Calculated properties

InSbS4 (space group P2/m), (011) surface / r2SCAN+rVV10 / surface energy σ 0.35 J m-2
cubic Ca3ZnO (210) surface (space group Pm-3m) / r2SCAN meta-GGA / E_vac − EF 2.85 eV
rhombohedral MgPtO3 (space group R3c) / r2SCAN meta-GGA / ΔEf -1.57 eV per atom
cubic Zr7RhPd16Ga8 (space group Fm-3m), non-spin-polarized / r2SCAN meta-GGA / ΔEf -0.68 eV per atom
trigonal Nd2O3 (space group P-3m1) / r2SCAN meta-GGA (remark: 4f levels left out) / computed direct gap Eg^dir 4.63 eV [experiment: Nd2O3 (C-form, Ia-3): optical gap 4.0 eV (film, 298 K, UV absorption edge)]
Ti2InC (space group P63/mmc) / r2SCAN meta-GGA / net magnetization 0.00 Bohr magnetons per atom
Li60Ta11NbO60 (space group C2/m) / HSE06 hybrid DFT / computed bandgap 5.17 eV
orthorhombic DyAsTe (space group Pnma) / r2SCAN meta-GGA / density 8.01 g cm⁻³ / energy relative to competing phases -25 meV per atom
monoclinic ZnV2O6 (201) surface (space group C2/m) / r2SCAN meta-GGA / surface energy σ 0.51 J m-2
orthorhombic BiMg2VO6 (space group Cmcm) / HSE06 hybrid DFT / computed bandgap 4.69 eV
monoclinic TaAl3 (001) surface (space group C2/m), slab: large / r2SCAN meta-GGA / DFT-r2SCAN adsorption energy of atomic hydrogen 0.19 eV / adsorption energy of OH calculated with the r²SCAN functional -1.034 eV / r²SCAN adsorption energy difference ΔE_H − ΔE_OH 1.22 eV
tetragonal CaSn4Te5 (110) surface (space group I4/mmm) / r2SCAN+rVV10 / ionization potential (IP) 4.38 eV
tetragonal Hf2Ge (space group I4/mcm) / r2SCAN+rVV10 / density 12.51 g cm⁻³ / energy relative to competing phases -57 meV per atom / cohesion energy 6.56 eV per atom / density of states at the Fermi energy 0.36 per eV per atom
cubic LaMn3V4O12 (space group Im-3) / r2SCAN+U / max. atomic moment 3.64 μ_B / saturation magnetisation μ_0M_s 1.11 T / energy advantage of parallel spin alignment over the best alternative arrangement 21.1 meV per magnetic atom
monoclinic ZrW7Si16O48 (space group C2) / r2SCAN+U / volume per atom 12.4 Å³ per atom
hexagonal Ir7Sn4B3 (space group P63/m) / r2SCAN meta-GGA / density 14.53 g cm⁻³ / energy relative to competing phases -18 meV per atom / cohesion energy 6.12 eV per atom / density of states at the Fermi energy 0.39 per eV per atom
orthorhombic La3RhSn2 (space group Pnma) / r2SCAN+rVV10 / volume per atom 29.4 Å³ per atom
filled skutterudite KCo4Sb12 / r2SCAN+rVV10 / max. atomic moment 0.34 μ_B / saturation magnetisation μ_0M_s 0.03 T / magnitude of the spin polarisation P at the Fermi energy 100 % / energy advantage of parallel spin alignment over the best alternative arrangement 13 meV per magnetic atom
SmVO4 (space group I41/a) / G0W0 with the Bethe-Salpeter equation (from r2SCAN) (remark: 4f levels left out) / computed optical band gap (G0W0-BSE) 3.69 eV / energy of the lowest-lying direct excitonic state at the G₀W₀+BSE level 3.71 eV / computed exciton binding energy included in the optical gap 1.27 eV
CoCN2 (space group P63/mmc) / r2SCAN+U / computed bandgap 2.38 eV
Co3Ni4 (space group I4/mmm), (107) surface / RPBE (remark: on (107), next to Co) / RPBE energy barrier for N2 dissociation from the molecularly adsorbed state 2.07 eV / RPBE energy barrier for dissociative chemisorption of N2(g) 1.90 eV / E_ads(dissociated N2, adjacent fragments, RPBE) 1.39 eV / ETS for N2 dissociation in RPBE 1.896 eV
Ca2FeSbO6 (space group P21/c) / r2SCAN+U / ΔEf -2.47 eV per atom
triclinic Ca7Zn24GeO32 (space group P1), non-spin-polarized / B3LYP / volume per atom 13.4 Å³ per atom
monoclinic Er2Mo2C3 (space group C2/m) / r2SCAN+rVV10 / density 9.32 g cm⁻³ / energy relative to competing phases -58 meV per atom / density of states at the Fermi energy 0.22 per eV per atom
Fe2Co3Ge (space group P-3m1), (01-12) surface / r2SCAN meta-GGA / E_vac − EF 4.79 eV
hexagonal Zr10In3Sn3 (space group P-62m) / r2SCAN+rVV10 / mean E_vac for a set of vacancies 2.55 eV
NaCaSi4 (space group R3m) / r2SCAN meta-GGA / bulk modulus B0 52 GPa
Zn2SnS4 (space group I-42m) / HSE06 hybrid DFT / computed bandgap 2.82 eV
Ce3O2Se3 (space group I4/mmm), (001) surface / r2SCAN meta-GGA / surface energy σ 0.59 J m-2
monoclinic La2IrGa (space group P21/m) / r2SCAN meta-GGA / ΔEf -0.74 eV per atom
VRh (space group Cmmm), (021) surface / r2SCAN meta-GGA / surface energy σ 2.58 J m-2
cubic Cs2RbYCl6 (space group Fm-3m) / r2SCAN meta-GGA / net magnetization 0.00 Bohr magnetons per atom